Simulation summary

| compound | space group | case | theory | result |
|---|---|---|---|---|
| W2AlN | P63/mmc | (10-10) surface, 4.9 Å film | DFT (PBE) | ⟨d_NN⟩ 2.238 Å; film thickness measured between the outermost atomic centers 5.075 Å; shortest interatomic distance 2.052 Å |
| MoWS4 | No. 51 | two-dimensional (2D) nanosheet, thickness of 3 layers | PBE+D3(BJ) | valence band maximum below the vacuum level 5.25 eV |